First-principles data

We ran PBEsol on Cu7AgIn [Imm2] and found that its formation energy is 0.03 eV per atom.

When VWSe3Te [C2/m, monoclinic] is calculated with LDA (remark: doubtful: it includes the strain energy of another functional's geometry), the formation energy is -0.43 eV per atom.